{"formula": "tetragonal SnMg4Sb", "sg": "P4/mmm", "xc": "PET-OMat-S (machine-learned potential)", "frequency of the lowest Γ-point optical mode (negative values denote imaginary frequencies) [cm-1]": 58.16}
{"formula": "orthorhombic CoLaSr", "sg": "Cmcm", "case": "(001) surface, d_slab = 9.8 Å", "xc": "PBEsol", "E_surf [J m-2]": 0.58}
{"formula": "orthorhombic Rh3Sr2Sb4", "sg": "Fmmm", "case": "(001) surface, d_slab = 19.9 Å", "xc": "HSE06", "near-Fermi-level density of states (DOS, window half-width ≈ 0.2 eV) [states/eV per atom]": 0.398}
{"formula": "Co2PtNi3", "sg": "Amm2", "case": "(010) surface, 5.1 Å film", "xc": "PBEsol", "near-Fermi-level density of states (DOS, window half-width ≈ 0.2 eV) [states/eV per atom]": 1.493, "spin polarisation near the Fermi level [%]": -78.30, "largest atomic spin magnetic moment [Bohr magnetons]": 2.007}
{"formula": "monoclinic In2B2PAs3", "sg": "Cm", "case": "(010) surface, d_slab = 3.7 Å", "xc": "HSE06", "remark": "doubtful: it includes the strain energy of another functional's geometry", "E_surf [J m-2]": 0.20}
{"formula": "La2NiN2", "sg": "I4/mmm", "case": "neutral N vacancy, 25-atom cell, from the pure elements", "xc": "r2SCAN", "formation energy [eV]": 3.11}
{"formula": "cubic Ga2Ru3La5", "sg": "I213", "case": "Ru_La (q = 0) center (4-fold site), pure-element reservoirs, 40-atom supercell", "xc": "PET-OMAD-S (machine-learned potential)", "formation energy [eV]": 2.22}
{"formula": "rhombohedral Po2Bi2S", "sg": "R-3m", "case": "two-dimensional crystal, 2 monolayers", "xc": "LDA", "reciprocal of the direction-averaged inverse hole effective mass [m_e]": 0.168}
{"formula": "tetragonal Ni5ZrAs", "sg": "P4/mmm", "case": "Ni_Zr (q = 0) center, pure-element reservoirs, 28-atom supercell", "xc": "r2SCAN", "formation energy [eV]": 2.07}
{"formula": "VZr2Se6", "case": "two-dimensional crystal", "xc": "PBEsol", "cell length a [angstrom]": 6.227, "thickness between the outermost atoms [angstrom]": 3.168}
{"formula": "PbZr3O7", "sg": "P21/m", "xc": "LAK", "remark": "doubtful: it includes the strain energy of another functional's geometry", "enthalpy of formation [eV per atom]": -3.36}
{"formula": "hexagonal Ga3Pd2RhMg3", "sg": "P-62m", "case": "Li_Mg center, substitution level 1/9", "xc": "TM", "remark": "doubtful: it includes the strain energy of another functional's geometry", "energy of substitution [eV]": 0.29}
{"formula": "NbPtSi", "sg": "Pnma", "case": "(001) surface, 11.0 Å film", "xc": "r²SCAN+rVV10", "near-Fermi-level density of states (DOS, window half-width ≈ 0.2 eV) [states/eV per atom]": 0.615}
{"formula": "monoclinic AuAg3Sb4Te4", "sg": "Cm", "xc": "PBEsol", "ρ_calc [g cm⁻³]": 7.922, "mean nearest-neighbor separation [angstrom]": 2.791, "cell length a [angstrom]": 20.31, "length of lattice vector b [angstrom]": 4.469, "c-axis lattice parameter [angstrom]": 7.493, "conventional-cell β [deg]": 110.7}
{"formula": "Sc2NiAl", "sg": "P4/mmm", "case": "(110) surface, 4.5 Å film", "xc": "r2SCAN", "mean nearest-neighbor separation [angstrom]": 2.570, "film thickness (nucleus to nucleus) [angstrom]": 2.428, "minimum atomic pair distance r_min [angstrom]": 2.472}
{"formula": "triclinic Ge7S3SeTe3", "sg": "P1", "case": "Se_S (q = 0) center (site 2 of 3), pure-element reservoirs, 70-atom supercell", "xc": "SG4", "remark": "doubtful: it includes the strain energy of another functional's geometry", "formation energy [eV]": -0.10}
{"formula": "orthorhombic Bi2NbCaO8", "sg": "Cmmm", "case": "(010) surface, d_slab = 3.6 Å", "xc": "r2SCAN", "mean nearest-neighbor separation [angstrom]": 2.068, "film thickness (nucleus to nucleus) [angstrom]": 2.718, "minimum atomic pair distance r_min [angstrom]": 1.921}
{"formula": "LaMnSiN", "sg": "P4/nmm", "case": "neutral Si vacancy, 32-atom cell", "xc": "PBEsol+DMFT", "highest long-lived on-site d-electron moment in the paramagnetic (PM) phase [Bohr magnetons]": 3.010, "largest instantaneous d-shell magnetic moment [Bohr magnetons]": 3.270}
{"formula": "monoclinic PtTe5", "sg": "P2/m", "case": "(100) surface, d_slab = 15.3 Å", "xc": "r²SCAN+SOC", "work function φ [eV]": 4.90}
{"formula": "orthorhombic HgCuSI", "sg": "Pna21", "case": "(010) surface, d_slab = 4.2 Å", "xc": "r2SCAN", "E_surf [J m-2]": 0.20}
{"formula": "α-rubidium azide", "sg": "I4/mcm", "xc": "HSE06", "cell volume per atom [A^3/atom]": 19.3}
{"formula": "tetragonal ScCeSi", "sg": "I4/mmm", "xc": "r2SCAN", "remark": "doubtful: the cell isn't fully relaxed", "net magnetization [μB/atom]": 0.65}
{"formula": "tetragonal VNa2KSe4", "sg": "I-42m", "case": "(100) surface, d_slab = 11.2 Å", "xc": "PET-OMAD-S (machine-learned potential)", "E_surf [J m-2]": 0.20}
{"formula": "cubic AlPtNb6", "sg": "Pm-3", "case": "Nb_Al (q = 0) center, pure-element reservoirs, 32-atom supercell", "xc": "r2SCAN", "formation energy [eV]": 0.73}
{"formula": "tetragonal Ni4Ti3As4", "sg": "I-42m", "case": "He_i (q = 0) center, 33-atom host supercell", "xc": "HSE06", "calculated largest energy gap near the Fermi level [eV]": 1.129, "calculated energy gap between occupied and unoccupied states [eV]": 1.129}
{"formula": "tetrataenite (FeNi)", "xc": "r2SCAN", "cell length a [angstrom]": 2.512, "c-axis lattice parameter [angstrom]": 3.538, "experiment": "a = 2.533, c = 3.582 Å (tetrataenite, tetraauricupride type, primitive tetragonal cell, Z=1)"}
{"formula": "monoclinic Hf8CN7", "sg": "P2/m", "case": "V_N (q = 0) center (site 3 of 5), pure-element reservoirs, 32-atom supercell", "xc": "PET-OMAD-S (machine-learned potential)", "formation energy [eV]": 3.69}
{"formula": "monoclinic Sc4GeTe4", "sg": "C2/m", "xc": "PBEsol", "enthalpy of formation [eV per atom]": -1.17}
{"formula": "monoclinic Cd4Mg2SSe5", "sg": "Pm", "case": "Sb_Se center (site 1 of 5), substitution level 1/10", "xc": "HSE06", "remark": "doubtful: it includes the strain energy of another functional's geometry", "energy of substitution [eV]": 3.15}
{"formula": "trigonal sulfur", "sg": "P3221", "case": "Ag_S center, substitution level 1/54", "xc": "r2SCAN", "M_tot per cell [Bohr magnetons]": 1, "largest atomic spin magnetic moment [Bohr magnetons]": 0.154}
{"formula": "tetragonal AlZn7Sr2", "sg": "P-4m2", "case": "Al_i (q = 0) center, pure-element reservoirs, 30-atom supercell", "xc": "LDA", "remark": "doubtful: it includes the strain energy of another functional's geometry", "formation energy [eV]": 0.65}
{"formula": "LaRuFeP2", "sg": "I-4m2", "case": "(100) surface, 9.8 Å film", "xc": "r2SCAN", "work function φ [eV]": 4.19}